Computed values

| Crystal | Symmetry | System | Functional | Remark | Result |
|---|---|---|---|---|---|
| Al in place of Zr paired with a vacancy of O at the 180° domain wall on (010) in polar orthorhombic (Pca21) ZrO2 | - | with the tetragonal pattern kept and the polar layers in register, charge +1, defect at (0, 0, 0) and (0.25, -0.25, -0.25) of the non-polar parent's cell, 3-fold O site, one defect per 54 Å² of wall | HSE06 on r2SCAN+rVV10 geometries | not checked against measurements; the wall slides freely from some places; uncorrected for its images' field, which can attract the wall | E_bind (defect–wall, positive when attractive) 0.366 eV |
| Cu (fcc) sigma-9 (114)[1-10] symmetric tilt boundary containing Zr | - | one solute atom per 1.08 nm² | GGA-PBEsol | only its sign in r2SCAN was checked against measurements | solute-induced change in the work of separation per solute atom in the Rice-Wang model, lowest-energy site on either fracture surface (negative = embrittling) 0.27 eV |
| clean (001) surface of Si₀.₅Ge₀.₅, 2×1-reconstructed | - | band of the symmetric C-H stretch of CH3 bonded to Si (one mode per cell) at the reacting site after the step SiH3CH3(g) → SiH2CH3* + H* (at the two atoms of one dimer (bare Si and bare Si)), 2.5 nm² cell | rev-vdW-DF2 | not checked against measurements; the product may have lower forms | infrared intensity per cell for polarization perpendicular to the surface 0.1 km/mol |
| bare NiAl(110) surface | - | recoil ejection of Ni from the surface, kick along the outward normal to the Ni atom, which has 4 Ni-Ni and 6 Ni-Al bonds to the surface and lies 0.17 Å below the highest atom, 0.92 nm² cell at 0 K, one trajectory after a recoil of 6.227 eV | r2SCAN molecular dynamics | - | net upward shift of the nickel atom 129.4 fs into the trajectory 3.52 angstrom; net upward shift of the nickel atom 180.05 fs into the trajectory 4.03 angstrom |
| amorphous In-Zn-O with In:Zn = 1:3 | - | O atom (bonded to 2 In and 1 Zn; 2.14 Å from the defect) at an O vacancy (charge +2; the missing O was bonded to 1 In and 3 Zn; nearest metals Zn at 2.3 Å, Zn at 2.3 Å, Zn at 2.5 Å, In at 2.5 Å and Zn at 3.1 Å) | HSE06 on r2SCAN geometries | such values missed their lab check; a learned potential made the glass; includes a lasting rearrangement of the glass | C_Q (e²qQ/h) of ¹⁷O 3.97 MHz |
| H at an interstitial site in amorphous In-Al oxide (In:Al = 2:1 at. ratio) | - | - | HISS | a learned potential made the glass; not checked against measurements; leaves out levels buried in the valence band; some of its traps are shallow in r2SCAN, and may ionise in a larger cell | standard deviation over sites of the occupied Kohn-Sham defect level, charge -1, hydroxyl beside two trapped electrons 0.57 eV |
| Ge at the Ru/TiN coincidence phase boundary, (0001) plane of Ru against the Ti-terminated (111) plane of TiN | - | one solute atom per 1.01 nm², matched at 16:13 surface cells, rotated by 13.9°, TiN strained by 0.3% and 0.3% | r²SCAN | this method missed its lab check; an idealized interface, with no sites tried inside the TiN; the conductor would break within itself first | solute-induced change in the work of separation per solute atom in the Rice-Wang model, solute on the TiN side after fracture (negative = embrittling) -0.36 eV; change in interfacial work of separation ΔW_sep per area, solute on the TiN side after fracture -0.06 J m⁻² |
| MgO | Fm-3m | Sc on Mg's site next to Ti on Mg's site, charge +1, spin 1, about C2v symmetry, nucleus: O with 1 Sc at 2.13 Å and 5 Mg at 2.13 Å, 4.65 Å from the atom with the most spin, mean of 2 alike | DD-PBE0 on HSE06 geometries | - | ¹⁷O A_iso -0.09 MHz; anisotropic ¹⁷O hyperfine coupling constant b (A∥ = a + 2b) -0.28 MHz; ¹⁷O quadrupole coupling constant -0.16 MHz; atomic spin population (Voronoi partitioning) 0.004 electrons |
| monoclinic hafnia | P2₁/c, No. 14 | Nb_{Hf}–Si_{Hf} pair, net spin 2 μB at charge -1 and 1 μB at charge -2, in a metastable form at charge -2 | DD-r2SCAN | - | configuration-coordinate difference ΔQ between the q = -1 and q = -2 equilibrium geometries 2.54 amu^½ Å; ΔR_max between charge states -1 and -2 0.14 angstrom |
| amorphous InGaZnO_x (In/Ga/Zn molar ratio 1/2/1) | - | O atom (bonded to 1 In, 1 Ga and 1 Zn; 3.26 Å from the defect) at an O vacancy holding one H (charge +1; as H on metal; the missing O was bonded to 1 In, 1 Ga and 1 Zn; nearest metals Ga at 1.8 Å, Zn at 2.3 Å, In at 2.6 Å, Ga at 3.2 Å and Zn at 3.3 Å) | r²SCAN | not checked against measurements; a learned potential made the glass; without the cell's charged background, about 0.2 eV higher per unit of positive charge; with the core hole its sign may differ | initial-state ΔBE(O 1s) vs. the O mean in the defect-free film 0.19 eV; initial-state contribution to the O 1s binding energy shift, referenced to the same atom with no defect present 0.23 eV |
| tetragonal zirconium trialuminide (Al₃Zr) | I4/mmm, No. 139 | isolated 0.42 nm thick (110) slab, D023 structure, 3 atomic layers, both faces Al-terminated, 300 K, current along [1-10] | RPBE on rescaled r2SCAN geometries | not checked against measurements; partly reconstructed from the ideal cut | ballistic electrical conductance per unit transverse length 2.62 G₀/nm; area-normalized ballistic conductance 0.473 ×10¹⁵ S/m²; ballistic conductance per area normalized to the bulk value 1.12; ratio of electrical conductivity to that of the bulk for a common constant relaxation time 0.853 |
| zincblende indium(III) phosphide | F-43m, No. 216 | O_{P}–Hᵢ pair, charge +2, Cs symmetry, local vibrational mode: the 2nd highest of 5, a bend or wag of H across its bond to O | HSE06 at r2SCAN's lattice | the structure may be metastable in r2SCAN | ω_harm (64-site cell, 1 k-point) 970 cm-1 |